Within HSE06, ZrOTe in P4/nmm (element: Li) is found to have a mean binding energy of Li in the voids of 0.71 eV, a mean voltage on filling with Li of 0.71 V, a swelling on filling with Li of 5.6 % and a computed band gap once filled with Li of 0.00 eV.
Within HSE06, CaTi3O7 in Pnma (element: Li) is found to have a mean binding energy of Li in the voids of 1.29 eV, a mean voltage on filling with Li of 1.29 V, a swelling on filling with Li of 1.8 % and a computed band gap once filled with Li of 0.96 eV.
Within r2SCAN, PbGa4O7 in C2/c (element: Li) is found to have a mean binding energy of Li in the voids of 1.56 eV, a mean voltage on filling with Li of 1.56 V, a swelling on filling with Li of 31.7 %, a Li atoms taken up per formula unit of 2 and an energy above rivals once filled with Li of 155 meV per atom.